Calculated properties

Within LAK on r2SCAN geometries, an O atom (bonded to 1 In, 1 Ga and 1 Zn; 3.56 Å from the defect) at interstitial H (charge +1; as a hydroxyl; nearest metals Zn at 2.5 Å, Ga at 2.5 Å, Zn at 2.5 Å, Ga at 2.7 Å and Zn at 3.0 Å) in low-density a-InGaZnO4 model with ρ = 5.53 g·cm⁻³ (remark: such values missed their lab check; a learned potential made the glass) is found to have a ¹⁷O quadrupole coupling constant (C_Q) of 5.11 MHz.